DFT results

HSE06 gives Al substituting for In (site 1 of 2) in In₂CdS₂Se₂ (space group C2) (on 1 of 10 sublattice sites) an a of 8.161 Å, a b-axis lattice constant of 11.38 Å, a lattice constant c of 5.795 Å, an average bond length at the dopant site (4 nearest neighbors) of 2.342 Å and a relative variation of the volume per atom of -1.527 %.

r2SCAN gives AlGaZr₆ (space group P-6m2) an a of 6.176 Å and a lattice constant c of 5.054 Å.

r2SCAN gives Al₄Pd₄Ca₃ (space group I-42m) an a of 7.717 Å and a lattice constant c of 7.716 Å.

r2SCAN gives Zr substituting for Hf (site 1 of 3) in TaHfC₂ (space group P3m1) (on 1 of 9 sublattice sites) an a of 3.216 Å, a lattice constant c of 15.77 Å, an average bond length at the dopant site (6 nearest neighbors) of 2.317 Å and a relative variation of the volume per atom of 0.274 %.

r2SCAN gives HgTe (space group P3221) an a of 4.683 Å and a lattice constant c of 10.41 Å.

r2SCAN gives Mg substituting for Ti in Cu₂Ti (space group P6/mmm) (on 1 of 9 sublattice sites) an a of 4.218 Å, a lattice constant c of 2.553 Å, an average bond length at the dopant site (14 nearest neighbors) of 2.737 Å and a relative variation of the volume per atom of 1.143 %.

PBEsol predicts that MgAg2TeSe4 (space group Imma) has an a of 7.817 Å, a b-axis lattice constant of 7.924 Å, a lattice constant c of 11.15 Å, a ρ of 6.576 g/cm³, a nearest-neighbor distance averaged over all atoms of 2.758 Å and a min. internuclear distance of 2.728 Å.

r2SCAN gives ScHfTi2Sb2 (space group I4mm) an a of 3.991 Å and a lattice constant c of 15.42 Å.

r2SCAN predicts that Ni substituting for Cu (14-fold site) in Al₆Cu₂RuW (space group C2) (on 1 of 6 sublattice sites) has an a of 4.266 Å, a b-axis lattice constant of 15.15 Å, a lattice constant c of 4.310 Å, an average bond length at the dopant site (14 nearest neighbors) of 2.790 Å and a relative variation of the volume per atom of -0.434 %.

PBEsol gives Co₉V₂Ti (space group P4/mmm) an a of 3.485 Å and a lattice constant c of 10.46 Å.

r2SCAN gives Te substituting for Se (site 1 of 5) in Cd₄Mg₂SSe₅ (space group Pm) (on 1 of 10 sublattice sites) an a of 7.417 Å, a b-axis lattice constant of 4.297 Å, a lattice constant c of 10.50 Å, an average bond length at the dopant site (4 nearest neighbors) of 2.769 Å and a relative variation of the volume per atom of 1.900 %.

r2SCAN predicts that GaGe2Sb (space group I-42d) has an a of 5.917 Å, a lattice constant c of 11.89 Å, a ρ of 5.371 g/cm³, a nearest-neighbor distance averaged over all atoms of 2.520 Å and a mean nearest-neighbour (NN) distance of gallium for a coordination number of 4 of 2.470 Å.

r2SCAN predicts that Si substituting for Ge in CuNi₅Ge₂ (space group Pbam) (on 1 of 8 sublattice sites) has an a of 4.990 Å, a b-axis lattice constant of 9.967 Å, a lattice constant c of 3.577 Å, an average bond length at the dopant site (12 nearest neighbors) of 2.479 Å and a relative variation of the volume per atom of -0.702 %.

PBEsol predicts that Cl substituting for O (next to 1 Bi) in La6BiO12 (space group R-3) (1 in 24) has an a of 10.43 Å, a lattice constant c of 10.03 Å, an average distance from the dopant atom to the nearest neighboring atom of 2.595 Å and a relative variation of the volume per atom of 2.379 %.

HSE06 predicts that ZrAgScSe₄ (space group Imma) has an a of 7.928 Å, a b-axis lattice constant of 7.981 Å and a lattice constant c of 11.23 Å.

r2SCAN gives Zr substituting for Ta in TaAs₂ (tantalum diarsenide) (space group C2/m) (x_Zr = 16.7%) an a of 9.416 Å, a b-axis lattice constant of 3.415 Å, a lattice constant c of 7.880 Å, an average bond length at the dopant site (11 nearest neighbors) of 2.914 Å and a relative variation of the volume per atom of 1.817 %.